{"compound": "AgTiS2", "space_group": "R3m", "method": "DFT (PBE)", "calculated density [g cm⁻³]": 5.132, "mean nearest-neighbour distance [angstrom]": 2.540, "unit cell dimension a [angstrom]": 3.433, "c [angstrom]": 20.91, "average nearest-neighbor distance at the 6-coordinate Ti site [angstrom]": 2.466}
{"compound": "ordered Hf0.75Zr0.25O2", "space_group": "I-42m, #121", "system": "+2% uniaxial strain along [001]", "method": "HSE06@PBE", "calculated band gap [eV]": 6.47}
{"compound": "Pb2FeV2O8 (lead iron vanadium oxide)", "space_group": "P21/m, #11", "method": "PBE+U", "max. atomic spin moment ms [μB]": 3.720}
{"compound": "In6Te7", "space_group": "P21/m", "system": "at 6 GPa", "method": "MACE-MPA-0 (machine-learned potential)", "volume per atom [A^3/atom]": 27.6}
{"compound": "Ta3W2C5 (tantalum tungsten carbide)", "space_group": "R-3m, #166", "method": "WC", "remark": "doubtful", "electronic DOS in a window of about ±0.2 eV centered on the Fermi energy [states/eV per atom]": 0.333}
{"compound": "C2 Si1 Zr1", "space_group": "P3m1, #156", "system": "P3m1 order with 25% unlike pairs", "method": "DFT (PBE)", "calculated density [g cm⁻³]": 4.427, "mean nearest-neighbour distance [angstrom]": 1.992}
{"compound": "Al3 Ga3 N4 P2", "space_group": "Cm, #8", "method": "DFT (PBEsol)", "min. Al–1NN distance [angstrom]": 1.873, "longest Al–X distance (X = first-shell neighbor) [angstrom]": 2.003}
{"compound": "ZrPbSi3Ge5", "space_group": "P1", "method": "PET-OMat-S (machine-learned potential)", "formation energy [eV per atom]": 0.16}
{"compound": "NaLiNb2O6 (sodium lithium niobium oxide)", "space_group": "R3, #146", "system": "-0.8% biaxial strain in the (11-20) plane", "method": "revPBE", "reciprocal of the direction-averaged inverse hole effective mass [m0]": 3.211}
{"compound": "CdHgI4", "space_group": "P-4m2", "system": "-0.75% biaxial strain in the (001) plane", "method": "PBE+D3", "remark": "without LO-TO splitting", "maximum zone-center phonon frequency (no LO-TO splitting) [cm^-1]": 166}
{"compound": "Al1 B1 P1 Sb1", "space_group": "R3m, #160", "system": "on the lattice of GaBPSb", "method": "DFT (PBE)", "mean nearest-neighbour distance [angstrom]": 2.157, "average nearest-neighbor distance at the 3-coordinate Al site [angstrom]": 2.354}
{"compound": "intermetallic Mn2PtPd5", "space_group": "P4/mmm, #123", "system": "-0.8% biaxial strain in the (110) plane", "method": "DFT (PBEsol)", "calculated band gap [eV]": 0.00}
{"compound": "InAs (indium arsenide)", "system": "+2.25% biaxial strain in the (110) plane, other dimensions held", "method": "DFT (PBE)", "mean nearest-neighbour distance [angstrom]": 2.705, "min. As–1NN distance [angstrom]": 2.705, "longest As–X distance (X = first-shell neighbor) [angstrom]": 2.722}
{"compound": "intermetallic BaAl4", "space_group": "I4/mmm, #139", "system": "+3% biaxial strain in the (001) plane", "method": "PET-MAD-S 1.6 (machine-learned potential)", "remark": "without LO-TO splitting", "maximum zone-center phonon frequency (no LO-TO splitting) [cm^-1]": 311}
{"compound": "VSSe", "space_group": "P-6m2", "method": "PBE+D3(BJ)", "calculated density [g cm⁻³]": 5.201, "mean nearest-neighbour distance [angstrom]": 2.407, "unit cell dimension a [angstrom]": 3.221, "c [angstrom]": 11.51, "average nearest-neighbor distance at the 6-coordinate V site [angstrom]": 2.407}
{"compound": "intermetallic PdMg", "space_group": "P4/mmm, #123", "method": "WC", "elastic Debye temperature θD [K]": 305.7}
{"compound": "intermetallic CdMgAuSn", "space_group": "F-43m, #216", "method": "SCAN", "volume per atom [A^3/atom]": 20.4}
{"compound": "HfNiSi2 (hafnium nickel silicide)", "space_group": "Pmm2, #25", "system": "at 5 GPa", "method": "DFT (PBEsol)", "volume per atom [A^3/atom]": 14.0}
{"compound": "PbSi2 (lead silicide)", "space_group": "P3m1, #156", "method": "DFT (PBE)", "calculated density [g cm⁻³]": 5.410, "mean nearest-neighbour distance [angstrom]": 2.529, "unit cell dimension a [angstrom]": 4.228, "c [angstrom]": 10.44, "average nearest-neighbor distance at the 4-coordinate Pb site [angstrom]": 2.655}
{"compound": "I2 O1 Te1 V2", "space_group": "Pmm2, #25", "method": "DFT (r2SCAN)", "remark": "doubtful: it includes the strain energy of another functional's geometry", "formation energy [eV per atom]": -0.96}
{"compound": "ScPtCu4", "space_group": "F-43m", "method": "PET-OMat-S (machine-learned potential)", "lowest q = 0 optical phonon frequency ν_opt (minus sign if imaginary) [cm^-1]": 89.54}
{"compound": "Ge2 S2 Se1 Te1", "system": "sheet", "method": "DFT-LDA", "remark": "doubtful", "work function [eV]": 5.05}
{"compound": "PtO2 (platinum oxide)", "system": "sheet, -0.8% biaxial strain in its plane", "method": "DFT-LDA", "calculated band gap [eV]": 1.74}
{"compound": "rutile SnO2", "system": "-1% uniaxial strain along [100]", "method": "PBE+D3", "reciprocal of the direction-averaged inverse hole effective mass [m0]": 1.611}
{"compound": "InAl3PAs3", "space_group": "Pm", "method": "PBEsol+D3(BJ)", "calculated band gap [eV]": 1.04}
{"compound": "InSb3S6", "system": "sheet", "method": "HSE06@PBE", "remark": "doubtful", "conduction band minimum below the vacuum level [eV]": 4.50}
{"compound": "Co4 Ge1 Mn2 Sb1", "space_group": "R-3m, #166", "system": "-1% biaxial strain in the (0001) plane", "method": "DFT-LDA", "perpendicular strain ε⊥ along the (0001) normal [%]": 0.795}
{"compound": "HfTa2MoC4 (hafnium tantalum molybdenum carbide)", "space_group": "R3m, #160", "system": "+1.5% uniaxial strain along [1-100]", "method": "MACE-MPA-0 (machine-learned potential)", "strain energy Es [meV per atom]": 3.593, "uniaxial stress (tension positive) [GPa]": 6.788}
{"compound": "LiTaF3 (lithium tantalum fluoride)", "space_group": "P63/mmc, #194", "system": "-1.6% uniaxial strain along [1-100]", "method": "DFT (PBE)", "volume per atom [A^3/atom]": 18.1}
{"compound": "YAgTe2", "space_group": "P-421m", "method": "PBE0@PBE", "remark": "doubtful: the k-points may have missed a band edge, or a crossing of bands", "calculated band gap [eV]": 2.32}
{"compound": "rhombohedral Cr2Se3", "space_group": "R-3, #148", "method": "DFT (PBE)", "remark": "doubtful", "electronic DOS in a window of about ±0.2 eV centered on the Fermi energy [states/eV per atom]": 0.154, "spin polarization P close to the Fermi level [%]": 98.96}
{"compound": "open-framework Si (Si24)", "space_group": "Cmcm, #63", "method": "DFT (PBEsol)", "reciprocal of the direction-averaged inverse hole effective mass [m0]": 0.296, "measured": "Si (Fd-3m): hole mass 0.5 m_e (single effective mass)"}